First-principles data

r2SCAN run on alpha-cristobalite GeO2 (P41212) finished: hole conductivity effective mass (directional harmonic mean) = 2.640 mₑ
r2SCAN run on Fe2TiSi (Fm-3m) finished: hole conductivity effective mass (directional harmonic mean) = 0.499 mₑ
r2SCAN run on ordered YIn0.5Ga0.5CO (P3m1), 1 + 1 superlattice finished: hole conductivity effective mass (directional harmonic mean) = 0.568 mₑ
PBEsol run on Rb2KCu3AsP (R3m) finished: hole conductivity effective mass (directional harmonic mean) = 1.071 mₑ
SCAN+rVV10 run on LaBrClI (Pm), 1 + 1 superlattice finished: hole conductivity effective mass (directional harmonic mean) = 1.274 mₑ
PBEsol+SOC run on tetragonal ZrO2 (remark: doubtful) finished: hole conductivity effective mass (directional harmonic mean) = 1.542 mₑ
r2SCAN run on cubic BAs finished: hole conductivity effective mass (directional harmonic mean) = 0.218 mₑ, median optical transition energy = 5.993 eV
PBEsol run on AlVO4 (Fd-3m) finished: hole conductivity effective mass (directional harmonic mean) = 1.411 mₑ
rev-vdW-DF2 run on RbTlF2 (Pmmn), 2 + 2 superlattice (remark: doubtful) finished: hole conductivity effective mass (directional harmonic mean) = 1.708 mₑ
r2SCAN run on BaSrOTe (P4/nmm), 1 + 1 superlattice (remark: doubtful: two programs disagree under PBEsol) finished: hole conductivity effective mass (directional harmonic mean) = 0.823 mₑ
PBEsol run on AgAlGaS3Br (Cm), 1 + 1 superlattice (remark: doubtful) finished: hole conductivity effective mass (directional harmonic mean) = 1.016 mₑ
r2SCAN run on ordered La2Se1.5S1.5 (P-1), 2 + 2 superlattice finished: hole conductivity effective mass (directional harmonic mean) = 0.875 mₑ, median optical transition energy = 5.431 eV